{"compound": "Pd", "space_group": "Fm-3m", "method": "DFT-PBE", "remark": "doubtful", "DOS near E_F (about ±0.4 eV) [states/eV per atom]": 1.642}
{"compound": "NZr2", "space_group": "P42/mnm", "system": "O_N, 25% O substitution", "method": "DFT-PBEsol", "DOS near E_F (about ±0.4 eV) [states/eV per atom]": 0.499}